LAK gives the O vacancy in W(110)/m-HfO2(010)/W(110) with Δn_O = +5.6 nm⁻² (in the m-HfO2 dielectric, 7.3 Å from the terminating plane of the electrode at interface 2, first shell of 3 Hf, density per area 9.4×10¹³ cm⁻²) (remark: one site in one model; not checked against measurements) a formation energy at the Fermi energy of the electrode, using the O2 molecule as the chemical potential reference of 6.66 eV, an energy change on transferring O from this site to an interstitial site within the gate metal (negative if favorable) of 7.32 eV and an energy to move O from this site to the nearer interface (negative if favorable) of 2.82 eV.
DFT-r2SCAN predicts that interstitial N in a stack of monoclinic HfO2(010) sandwiched between Pt(111) electrodes (d = 1.2 Å from the electrode's outermost plane, interface 1, 9.4×10¹³ cm^-2) (remark: one site in one model; not checked against measurements) has a formation energy at the Fermi energy of the electrode, using the N2 molecule as the chemical potential reference of 0.29 eV.
DFT-r2SCAN predicts that interstitial H in a stack of amorphous Al2O3 between TiN(001) electrodes with 5.2 extra O per nm² (d = 2.5 Å from the electrode's outermost plane, interface 1, 8.6×10¹³ cm^-2) (remark: one site in one model; not checked against measurements) has a formation energy at the Fermi energy of the electrode, using the H2 molecule as the chemical potential reference of -0.16 eV.
DFT-HSE06 predicts that O interstitial in a TaN(001)/amorphous SiO2/TaN(001) stack with 4.0 additional O per nm² (N = 8.0×10¹³ cm⁻², inside the electrode at 3.3 Å from interface 1) (remark: one site in one model; not checked against measurements) has a formation energy at the Fermi energy of the electrode, using the O2 molecule as the chemical potential reference of -0.70 eV.
DFT-HSE06 gives the O vacancy in Mo(110)/m-HfO2(010)/Mo(110) (in the m-HfO2 dielectric, 8.7 Å from the terminating plane of the electrode at interface 1, first shell of 3 Hf, density per area 9.4×10¹³ cm⁻²) (remark: one site in one model; not checked against measurements) a formation energy at the Fermi energy of the electrode, using the O2 molecule as the chemical potential reference of 6.59 eV, an energy change on transferring O from this site to an interstitial site within the gate metal (negative if favorable) of 6.11 eV and an energy to move O from this site to the nearer interface (negative if favorable) of 2.17 eV.
DFT-HSE06 gives the O_N substitution in the TiN(111)/amorphous HfO2/TiN(111) sandwich containing 5.2 extra O per nm² (at a depth of 3.6 Å into the electrode from interface 1, bonded to 6 Ti, 8.6×10¹³ cm⁻²) (remark: one site in one model; run without spin; not checked against measurements) a defect formation energy at the electrode Fermi level, referenced to O2 and N2 molecules of -1.73 eV.
LAK predicts that O on N's site in a stack of orthorhombic Hf0.5Zr0.5O2 between TiN(111) electrodes (1.2 Å inside the electrode from interface 1, at a site bonded to 6 Ti, 6.3×10¹³ per cm²) (remark: one site in one model; far spins add noise; not checked against measurements) has a defect formation energy at the electrode Fermi level, referenced to O2 and N2 molecules of -1.40 eV.
LAK gives oxygen vacancy in TiN(001)/amorphous SiO2/TiN(001) capacitor stack with 1.7 nm⁻² of additional oxygen (N = 8.6×10¹³ cm⁻², 1.9 Å from the electrode's outermost plane at interface 2, site with 1 Si and 1 Ti bonds) (remark: one site in one model; not checked against measurements) a formation energy at the Fermi energy of the electrode, using the O2 molecule as the chemical potential reference of 5.20 eV, a scavenging energy of this site's O into the electrode onto an inner N site, the displaced N moving towards or into the interface (negative if favorable) of 3.01 eV, an energy change on transferring O from this site to a pre-existing N vacancy in the gate metal (negative if favorable) of 0.68 eV and an energy to move O from this site to the nearer interface (negative if favorable) of 0.88 eV.
LAK gives F on O's site in a stack of amorphous SiO2 between Ru(0001) electrodes with 1.1 more O per nm² (2.4 Å from the electrode's outer plane at interface 1, at a site bonded to 1 Ru + 1 Si, 10.5×10¹³ per cm²) (remark: one site in one model; not checked against measurements) a defect formation energy at the electrode Fermi level, referenced to F2 and O2 molecules of -0.83 eV.
LAK gives interstitial F in an W(110)-electroded amorphous SiO2 stack with an areal O excess of 1.8 nm⁻² (d = 1.6 Å from the electrode's outermost plane, interface 1, 8.8×10¹³ cm^-2) (remark: one site in one model; not checked against measurements) a formation energy at the Fermi energy of the electrode, using the F2 molecule as the chemical potential reference of -4.05 eV.
DFT-r2SCAN gives a Ru vacancy in a stack of amorphous HfO2 between Ru(0001) electrodes (at a depth of 4.2 Å into the electrode from interface 1, bonded to 12 Ru, 10.5×10¹³ cm⁻²) (remark: one site in one model; not checked against measurements) a formation energy at the electrode's Fermi level (against hcp Ru) of 2.68 eV.
DFT-PBEsol gives interstitial O in a stack with an a-SiO2 dielectric and Pt(111) top and bottom electrodes (N = 9.9×10¹³ cm⁻², inside the electrode at 3.9 Å from interface 1) (remark: one site in one model; includes a wider rearrangement of the stack; not checked against measurements) a formation energy at the Fermi energy of the electrode, using the O2 molecule as the chemical potential reference of 1.01 eV.